Calculated properties

V12Al3C8 [P63/mcm], dilute H solute; r2SCAN; heat of solution of H on C's site -0.16 eV; heat of solution of H on C's site at saturation 0.28 eV; change of volume by one atom of H on C's site -2.8 Å³